Computed values

crystal & space group & method & isotropic aggregate V$_{S}$ [km s⁻¹] & Debye temperature derived from elastic moduli [K] \\
\hline
orthorhombic NbVO$_{5}$ & No. 40 & HSE03 & 1.982 & 246.3 \\